Calculated properties

- dried amorphous SiO2, with strained, exposed Si and 1.4 free OH per nm², C atom (bonded to H and 2 N; C-N 1.33 Å) of intact adsorbed 1,2,4-triazole, coverage 0.69 per nm²: PBEsol ΔSCF on r2SCAN+rVV10 geometries (remark: not checked against measurements; one small patch, and a learned potential made the glass; the surface is metastable, as it has a lower form; less sure, as electrons probably drifted into a level that the hole pulls down) core-level C 1s binding-energy shift (relative to C bonded to H and 2 N in gaseous triazole, 1.32 and 1.34 Å from its heavy neighbours) 1.44 eV